Computed values

Crystal & System & Theory & Remark & Harmonic wavenumber [cm-1] \\
\hline
amorphous SiO$_{2}$ surface model (OH coverage = 4.1 nm⁻²) & band of the symmetric Hf-O stretch of OH bonded to Hf (mixed with the motion of the slab's own bonds; one mode per cell) at the reacting site before the step O-H* + O-Hf(OH)3* → (O)2Hf(OH)2* + H2O (earlier: HfCl4 binds at O-H and loses Cl as HCl, then H2O replaces the grafted group's Cl with OH, releasing HCl (three times)), 1.5 nm² surface cell & rev-vdW-DF2 & such values missed their lab check in r2SCAN+rVV10; one small patch, and a learned potential made the glass; less sure, as it couples to atoms that were held & 694 \\